Calculated properties

Compound & System & Functional & Remark & out-of-plane internal field E$_{int}$ in the film (positive if parallel to the polarization) [MV/cm] \\
\hline
shorted FeCAP made of (111)-oriented Pca21 Hf$_{0.5}$Zr$_{0.5}$O$_{2}$ and Ru(0001) electrodes & 6 cation planes thick, ordered alloy, hcp Ru strained to fit the film, abrupt single-domain model, polarization relative to cubic fluorite, W replacing the metal in the top electrode's first plane, P pointing toward the top interface & PBEsol on r2SCAN+rVV10 geometries & not checked against measurements; the film became distorted at an interface & -3.0 \\
shorted FeCAP made of (001)-oriented Pca21 Hf$_{0.5}$Zr$_{0.5}$O$_{2}$ and (111)-oriented, nitrogen-terminated TiN electrodes & 8 cation planes thick, ordered alloy, rock-salt TiN strained to fit the film, abrupt single-domain model, polarization counted from cubic fluorite, with 1/2 O added and 1/2 H added for each outermost cation at its top interface, polarized away from the top interface & TASK on r2SCAN+rVV10 geometries & not checked against measurements; an electrode reconstructed & 6.6 \\